Simulation summary

HSE06 run on Sr2CdO3 (space group #164) finished: calculated smallest direct gap = 3.805 eV
BEEF-vdW run on TiPtS2Se2 (space group #164), pressure: 3 GPa finished: volume = 19.9 Å³/atom
LDA (VWN) run on fcc zinc metal finished: density of states within about 0.2 eV of the Fermi level = 0.303 states/eV per atom, mean Fermi velocity = 14.77 10⁵ m/s
HSE06 run on Sc4AsSbPBi (space group #10) finished: volume = 22.9 Å³/atom